{"formula": "SiMe3Cl adsorbed on chlorinated rutile TiO2(110), with 2.6 terminal Cl and 2.6 bridging Cl per nm²", "case": "coverage 0.87 per nm², intact", "xc": "rev-vdW-DF2//r2SCAN+rVV10", "remark": "not checked against measurements; depends on the slab's thickness", "ΔE_ads (negative means binding) [eV]": -0.69}
{"formula": "Ru(EtCp)2 adsorbed on Si0.5Ge0.5(100)-(2×1), with one H on each dimer atom", "case": "coverage 0.82 per nm², intact", "xc": "HSE06-D3//r2SCAN+rVV10", "remark": "not checked against measurements; one random arrangement of the alloy", "ΔE_ads (negative means binding) [eV]": -0.79}
{"formula": "TiI4 adsorbed on bare Co(0001)", "case": "coverage 1.19 per nm², intact", "xc": "vdW-DF2", "remark": "the same calculation in r2SCAN+rVV10 missed its lab check; partly dissociated, with a bond stretched by over 18%", "ΔE_ads (negative means binding) [eV]": -2.18}
{"formula": "AlMeCl2 adsorbed on fluorinated α-Al2O3(0001), with 15.3 bridging F per nm²", "case": "coverage 0.73 per nm², intact", "xc": "RPBE-D3//r2SCAN+rVV10", "remark": "not checked against measurements; counts from the monomer, though the vapour can be largely dimers", "ΔE_ads (negative means binding) [eV]": -0.36}